{"formula": "Na3Ba3As2Bi", "sg": "P-62m, No. 189", "xc": "HISS+SOC", "theoretical smallest direct gap [eV]": 1.229}
{"formula": "CdHg2ZnS4", "sg": "I-42m", "xc": "DFT-PBEsol", "theoretical smallest direct gap [eV]": 0.339}
{"formula": "KSnH", "sg": "P21/m, No. 11", "case": "(010) slab, film 13.7 angstroms in thickness", "xc": "sX-LDA", "theoretical smallest direct gap [eV]": 0.527}
{"formula": "In3GaTe2Se2", "sg": "Pm", "case": "sheet, 2 layers", "xc": "HSE06+D3", "theoretical smallest direct gap [eV]": 1.553}
{"formula": "ordered Mg0.2Hg0.6Zn0.2Te", "sg": "R3m, No. 160", "case": "(11-20) slab, film 6.8 angstroms in thickness", "xc": "WC", "theoretical smallest direct gap [eV]": 1.425}
{"formula": "CaZrO3", "sg": "Cmcm, No. 63", "case": "(010) slab, film 10.3 angstroms in thickness", "xc": "hybrid DFT (HSE06)", "theoretical smallest direct gap [eV]": 2.786}
{"formula": "Cd2HgSSe2", "sg": "Cmc21, No. 36", "case": "(010) slab, film 11.0 angstroms in thickness", "xc": "hybrid DFT (HSE06)", "theoretical smallest direct gap [eV]": 1.746}
{"formula": "Cu2SiS3", "case": "(010) thin film, thickness t ≈ 11 Å (ordered-cell indices), O substitution at the outermost S sites", "xc": "hybrid DFT (HSE06)", "theoretical smallest direct gap [eV]": 1.444}
{"formula": "Ra2TeH2", "sg": "I4/mmm, No. 139", "case": "(101) slab, film 8.5 angstroms in thickness", "xc": "DFT-PBEsol", "theoretical smallest direct gap [eV]": 1.878}
{"formula": "YNbIr2Sb2", "sg": "Pmn21, No. 31", "case": "(110) slab, film 8.0 angstroms in thickness", "xc": "TASK", "theoretical smallest direct gap [eV]": 0.324}
{"formula": "Ga5N2As2Sb", "sg": "R3m", "case": "(11-20) surface, 5.6 Å film", "xc": "WC", "theoretical smallest direct gap [eV]": 0.569}
{"formula": "ZrSSe", "sg": "P2/m", "case": "sheet, 1 layer", "xc": "rVV10", "theoretical smallest direct gap [eV]": 0.669}
{"formula": "BaMgO2", "sg": "Pnma, No. 62", "xc": "DFT-PBEsol", "theoretical smallest direct gap [eV]": 3.314}
{"formula": "CaV2O6", "sg": "C2/c, No. 15", "xc": "HSE12", "theoretical smallest direct gap [eV]": 5.397, "hole mass (harmonic mean over directions) [m_e]": 3.022}
{"formula": "ScCoP", "sg": "Pnma, No. 62", "case": "(010) slab, film 7.4 angstroms in thickness", "xc": "HISS", "theoretical smallest direct gap [eV]": 0.743}
{"formula": "In3Ga3SSe5", "sg": "Cm, No. 8", "case": "2D slab, 2-layer stack", "xc": "r2SCAN+rVV10", "theoretical smallest direct gap [eV]": 1.701}